Computed values

PET-OMat-S (machine-learned potential) run on Mo2WSi6 (space group C222), (010) plane strained biaxially by +3%, remaining dimensions unchanged finished: strain-induced change in total energy = 35.49 meV per atom, ⟨σ_∥⟩ (tension positive) = 13.11 GPa
AM05 run on NiRuSi4 (space group R-3m) finished: ΔH_f = -0.44 eV/atom
MACE-MPA-0+D3(BJ) (machine-learned potential) run on ordered In0.5Ga0.5S (space group R3m), biaxial ε_∥ = +2%, (0001) plane (remark: without LO-TO splitting) finished: highest optical phonon frequency at Γ = 307 cm^-1
HSE06@PBE run on In6P5As (space group C222), biaxial ε_∥ = +3%, (001) plane finished: calculated bandgap energy = 0.81 eV
r2SCAN+D3(BJ)-ATM run on 2H-aluminum phosphide, +3% axial strain in the [1-100] direction (remark: without LO-TO splitting) finished: highest optical phonon frequency at Γ = 434 cm^-1
DFT (LDA) run on HfN (hafnium nitride) (space group F-43m) finished: N(E) within ~0.2 eV of E_F = 0.313 states/eV per atom, Fermi-surface average of v_F = 7.485 10⁵ m/s, energy difference ΔE vs. the rock salt (B1) structure = 407.1 meV per atom
DFT (LDA) run on ordered Sn0.5Ge0.5Se0.5Te0.5, isolated sheet, uniaxially strained by +2% along a shortest lattice vector (remark: doubtful) finished: VBM depth below vacuum = 5.05 eV
MEAM (force field) run on h-Al2Ti, -1.2% axial strain in the [100] direction finished: strain-induced change in total energy = 0.869 meV per atom, uniaxial stress σ (positive in tension) = -1.401 GPa